Simulation summary

formula, space group, case, functional, remark, result
low-density non-crystalline InGaZnO4 (mass density 5.53 g/cm³), -, "Zn atom (bonded to 4 O at 1.94 to 2.07 Å), pristine, quenched model 6", DFT (r2SCAN), such values missed their lab check; a learned potential made the glass, quadrupole coupling C_Q of ⁶⁷Zn -21.9 MHz; field-gradient asymmetry η 0.64
clean (001)-oriented C54 TiSi2 surface, -, "O atom (bonded to H and C, and to Ti of the surface) of intact adsorbed iPrOH, coverage 0.64 × 10¹⁴ cm⁻²", PBEsol ΔSCF on r2SCAN+rVV10 geometries, "its lab check passed, but had no case like this; the thin slab distorts; the surface is metastable, as it has a lower form", "core-level O 1s binding energy (from the Fermi level, calibrated to one measured line) 534.04 eV"
adsorbate-free anatase TiO2(101), -, "ordered monolayer of the phosphonic acid C11H25O3P (R-PO(OH)2 → RPO3H* + H*, R = undecyl, H* on a surface anion), 2.58 molecules per square nanometre, with 1 in the computational cell", r2SCAN+rVV10 on rev-vdW-DF2 geometries, this kind of calculation missed its lab check; such changes were mostly too negative, "change in work function on coating (the step in the vacuum level, with no band bending) -1.29 eV"
pristine Ru(0001), -, "reaction Hf(OtBu)4 → Hf(OtBu)3* + OtBu* (Hf(OtBu)4 = tetrakis(tert-butoxo)hafnium) at a full inhibitor layer of acetylacetone (enol) (bound by Hacac → C5H7O2* + ½ H2; 2.5 per nm²), less one molecule per cell,, 1.57 nm² periodic slab model", rev-vdW-DF2//r2SCAN+rVV10, "not checked against measurements; from a constrained structure, not a true saddle", "transition-state energy (relative to the separated reactants) 0.44 eV; activation barrier (from the adsorbed state) 1.50 eV; shift of the transition-state energy by the inhibitor (inhibited less uninhibited surface, each at its best site) 2.10 eV"
La3TiSb5, No. 193, r2SCAN-relaxed structure, DFT (r2SCAN), "without dispersion, so weakly bound layers or chains may lie too far apart", "product ρλ of resistivity and mean free path (constant mean free path, along a) 58.2 ×10⁻¹⁶ Ω m²; product ρλ of resistivity and mean free path (constant mean free path, along c) 19.0 ×10⁻¹⁶ Ω m²; product ρλ of resistivity and mean free path (constant mean free path, from the conductivity's mean over directions) 34.5 ×10⁻¹⁶ Ω m²"
gaseous dmbd, -, "name: 2,3-dimethyl-1,3-butadiene", ωB97M-V//ωB97X-D3(BJ), -, vertical ionization energy 8.65 eV; adiabatic ionization energy 8.38 eV
aqueous [Ti(C2O4)(OH)3(H2O)]⁻, -, "distorted octahedral, singlet, ligand bound by 2 carboxyl O; ligand, in any protonation state: oxalate", ωB97M-V/SMD//B3LYP-D4 with no outer waters, -, lowest Wiberg bond order from Ti to the ligand's carboxyl O 0.41; highest Wiberg bond order from Ti to the ligand's carboxyl O 0.42; lowest Wiberg bond order from Ti to hydroxide 0.93; highest Wiberg bond order from Ti to hydroxide 0.95; Wiberg bond order from Ti to water 0.21
BaPt2Cd4, P42/mnm, r2SCAN structure, PBEsol + Boltzmann transport with a constant mean free path, the same calculation in r2SCAN missed its lab check, apparent carrier density from the size of the mean Hall coefficient at 295 K 9.27 ×10²² cm⁻³; Hall mobility at 295 K per nm of mean free path 0.388 cm²/(V s)
bixbyite In2O3, No. 206, "nitrogen-for-oxygen substitution next to a germanium-for-indium substitution, charge +3, spin 1/2, on the In site with 6 O at a mean 2.19 Å, about C1 symmetry, nucleus: N with 1 O at 1.35 Å and 1 Ge at 1.87 Å, part of the defect and with the most spin", r2SCAN on HSE06 geometries, "the sign means little, as η is near 1", quadrupole coupling eQVzz/h of ¹⁴N -4.04 MHz
"Al-substituted SrTiO3 perovskite (2 Al replacing Ti, 1 O vacancy, 8-f.u. cell)", -, "lowest arrangement found, stress-free, space group Amm2, pseudocubic axes a ≤ b ≤ c, single domain at 0 K and fixed strain", DFT (PBEsol), "the same calculation in r2SCAN+rVV10 missed its lab check; a very soft mode makes the permittivity uncertain along one axis; functionals disagree over twofold along one direction; the cell is polar, so this may be a frozen ferroelectric's response; omits the quantum motion that keeps real SrTiO3 non-polar", mean static permittivity 1070; static permittivity along a 101; static permittivity along b 101; static permittivity along c 3000
silicon interstitial embedded in the layer of an unsupported 2H-MoTe2 monolayer, -, -, dielectric-dependent range-separated hybrid r2SCAN, such values missed their lab check, transition level above valence band (+1/0) 0.13 eV; transition level below conduction band (+1/0) 1.77 eV; transition level relative to the vacuum level (+1/0) -5.27 eV
Al(CH3)Br* dissociation into AlBr* and CH3* on Mo(110), -, -, optB88-vdW//rev-vdW-DF2, "the same calculation in rev-vdW-DF2 missed its lab check; a bond is so stretched that an adsorbate may be little more than its pieces; the barrier may be far too high, as the path may not begin at the reactant's lowest pose; no saddle, as the path falls straight to the products", energy of the proposed path's top above the adsorbed reactant 0.86 eV
gaseous V(vinyl)Cl3, -, -, PBE0-D3(BJ), -, V-C distance (centre to ligand) 1.957 Å; shortest V-Cl distance (centre to ligand) 2.134 Å; longest V-Cl distance (centre to ligand) 2.151 Å; intrinsic atomic orbital charge on the central V 1.19 e; Bader charge on the central V 1.82 e
"fluorinated wurtzite ZnO(10-10), with 11.9 F per nm²", -, "Cl atom (in Cl3Hf; bonded to Hf, and to Zn of the surface) of reacted HfCl4 (split into Cl3Hf (on F, O and Zn) and Cl (on Zn)), coverage 0.75 × 10¹⁴ cm⁻²", r2SCAN ΔSCF on r2SCAN+rVV10 geometries, "not checked against measurements; the surface is metastable, as it has a lower form; other products may be lower", core-level Cl 2p3/2 binding-energy shift (relative to Cl bonded to Hf in gaseous HfCl4) -0.26 eV; initial-state part of the Cl 2p3/2 shift (relative to Cl bonded to Hf in gaseous HfCl4) 0.96 eV; final-state (screening) part of the Cl 2p3/2 shift (relative to Cl bonded to Hf in gaseous HfCl4) -1.22 eV
gaseous Zn(MeCp)⁺, -, "singlet, cation of: (methylcyclopentadienyl)zinc", ωB97X-D3(BJ), -, shortest Zn-C distance (center to ligand) 2.134 Å; longest Zn-C distance (center to ligand) 2.155 Å
TaN(001)/amorphous Al2O3/TaN(001) with an excess of 4.8 O atoms nm⁻², -, Ta atom (bonded to 5 N at 2.04 to 2.31 Å; 2.0 Å from the defect's centre; in the electrode's outer plane) at an O vacancy (2.0 Å into the amorphous Al2O3 from the electrode's outer plane) in a stack, r2SCAN ΔSCF, "atoms' shifts narrowly missed their lab check; one small model of the interface; the stack has a lower, rebuilt form; a lower structure may be missing", "difference of the Ta 4f binding energy from that of gaseous TaF5 (the solid's counted from the Fermi level, and the gas's from the vacuum level) -11.75 eV; core-level Ta 4f binding-energy shift (relative to the mean line inside the electrode without the defect) -0.01 eV"
"m-HfO2(-111) with 2.3 terminal and 2.3 bridging OH nm⁻², after F substitution of 3.1 OH nm⁻²", -, "reaction OH(surface) + 1/2 F2(g) → F(surface) + 1/2 O2(g) + 1/2 H2(g), in-plane supercell area: 1.31 nm2", r2SCAN+rVV10, not checked against measurements, mean reaction energy (from zero up to this coverage) -0.80 eV
gas-phase reaction MoCl2(NH2)3 → MoCl2(NH2)2 + NH2, -, -, ωB97M-V//PBE0-D3(BJ), not checked against measurements, bond dissociation enthalpy at 298 K 259.7 kJ/mol; Gibbs energy of reaction at 298 K and 1 bar 203 kJ/mol; Gibbs energy of reaction at 500 K and 1 bar 166 kJ/mol; Gibbs energy of reaction at 700 K and 1 bar 129 kJ/mol
Cu, Fm-3m, "free-standing 1.77 nm thick (110) film, 14 atomic layers", RPBE on rescaled r2SCAN geometries, this method missed its lab check on elements' work functions, work function 4.23 eV
the aqueous cleavage of the Si-O bond of Si(OSiH3)2(CH3)-OSiH3 (a cluster model of a low-k organosilicate) by HF with H3O⁺, -, "3 further explicit waters, etchant at 1 mol/L, its parts already together, direct path with no adduct", DLPNO-CCSD(T)/CBS//B3LYP-D4 plus ωB97M-V/SMD solvation, this method missed its lab check; the change with temperature is unreliable, "log10 of the Eyring rate per bond in s⁻¹ (80 °C, 1 mol/L of preassociated etchant) -2.4"
gas-phase reaction NiCl2(CO) → NiCl2 + CO, -, -, PBE0-D3(BJ), this method missed its lab check; a ground state's spin is unsure, bond dissociation enthalpy at 298 K 59.3 kJ/mol; reaction entropy at 298 K and 1 bar 117 J/(mol K)
LaRu2Ge2, No. 139, r2SCAN-relaxed structure, r2SCAN + spin-orbit coupling, -, ballistic conductance per area (across the (001) plane) 0.584 ×10¹⁵ S/m²; ballistic conductance per area (across the (100) plane) 0.321 ×10¹⁵ S/m²; ballistic conductance per area (across the (110) plane) 0.341 ×10¹⁵ S/m²; ballistic conductance per area (across the (101) plane) 0.380 ×10¹⁵ S/m²; ballistic conductance per area (across the (111) plane) 0.350 ×10¹⁵ S/m²
NH2- and NH-terminated a-Si3N4 (rearranged structure), -, "one impact of a neutral 25 eV Ar atom, incident along the normal, aimed at a point 0.1 Å from the highest Si atom, on a line that passes 0.60 Å from H 0.7 Å above the top and 0.66 Å from N at the top, slab at 0 K, depths below the host's highest atom, negative above it", r2SCAN molecular dynamics, "the total energy wasn't well conserved; one trajectory, not a mean; a learned potential made the glass", gain in potential energy (at 215.2 fs) 12.17 eV; gain in potential energy (at 337.1 fs) 8.93 eV
substitution of C3H4N2 for H2O in aqueous [Hg(H2O)6]²⁺ to form [Hg(C3H4N2)(H2O)5]²⁺, -, "ligand, in any protonation state: pyrazole", ωB97M-V/SMD//B3LYP-D4 with 12 explicit outer waters, this method missed its lab check; the method's mean absolute error on like measurements is 1.8 log units, log10 of the binding constant at 25 °C 4.6; standard Gibbs energy of reaction at 25 °C -26.3 kJ/mol
the gas-phase dissociative electron attachment e⁻ + SeO(OH) → Se(OH) + O⁻, -, -, PBE0-D3(BJ)//ωB97X-D3(BJ), not checked against measurements, thermochemical threshold energy at 0 K 2.74 eV
beta-Ga2O3, C2/m, "N on O's site, charge +2, spin 1/2, on the O site with 3 Ga at a mean 1.91 Å, about C1 symmetry, nucleus: Ga with 5 O at 1.92 to 2.09 Å and 1 N at 2.10 Å, 2.1 Å from the atom with the most spin", r2SCAN on HSE06 geometries, the isotropic part lacks core polarization; in a test radical the isotropic part was over 25% off the all-electron value, isotropic ⁶⁹Ga hyperfine coupling a -63.0 MHz; axial ⁶⁹Ga hyperfine coupling b (A∥ = a + 2b) 1.59 MHz
K3Hg11, No. 71, r2SCAN-optimized geometry with lattice parameters a < b < c, r2SCAN + spin-orbit coupling + Boltzmann transport with a constant relaxation time, the same calculation in r2SCAN missed its lab check on Hall coefficients for a constant mean free path; the mean Hall coefficient's sign depends on the scattering that is assumed, ordinary weak-field Hall coefficient at 295 K (negative if electron-like) (field along a) -5.66 ×10⁻¹⁰ m³/C; ordinary weak-field Hall coefficient at 295 K (negative if electron-like) (field along b) 2.53 ×10⁻¹⁰ m³/C; ordinary weak-field Hall coefficient at 295 K (negative if electron-like) (field along c) -2.08 ×10⁻¹⁰ m³/C; ordinary weak-field Hall coefficient at 295 K (negative if electron-like) (averaged over directions) -1.74 ×10⁻¹⁰ m³/C
CH3CH2CH2CH2 adsorbed on Si-terminated CoSi2(111), -, -, rev-vdW-DF2, -, net Bader charge on the adsorbate -0.57 e; work function change on adsorption (one adsorbate per 1.12 nm²) -0.33 eV; highest harmonic wavenumber of the adsorbate 3011 cm-1
MgO, Fm-3m, "Nb on Mg's site, in its lowest form at each charge", hybrid DFT (HSE06), an unsure charge correction; not checked against measurements, "relaxation volume (charge +3, Fermi level at the valence band top) 11.7 Å³; relaxation volume (charge +3, Fermi level at the conduction band bottom) 42.7 Å³"
Gd-doped polar orthorhombic Hf0.5Zr0.5O2 (Pca2₁) with Gd on 6.25% of cation sites and charge-compensating vacancies on 1.56% of O sites, -, "Hf15Zr15Gd2O63 SQS supercell, one configuration, matched to the polar phase's (111) plane at -1% biaxial strain, own lowest-energy orientation", DFT (r2SCAN), not checked against measurements, shortest edge of the pseudocubic cell 5.056 Å; middle edge of the pseudocubic cell 5.102 Å; longest edge of the pseudocubic cell 5.255 Å
SiHI3 adsorbed on Co/Si-terminated CoSi(100), -, -, optB88-vdW//rev-vdW-DF2, "the same calculation in rev-vdW-DF2 missed its lab check on binding energies; an adsorbate has partly split; some starts fell apart, so it may be short-lived", harmonic free energy of adsorption at 10 Pa (200 °C) -1.49 eV; harmonic free energy of adsorption at 10 Pa (300 °C) -1.21 eV; harmonic free energy of adsorption at 10 Pa (400 °C) -0.94 eV
F atom loss from gaseous ZnF(OH) to form Zn(OH), -, -, ωB97M-V//ωB97X-D3(BJ), not checked against measurements, bond dissociation energy at 0 K 5.25 eV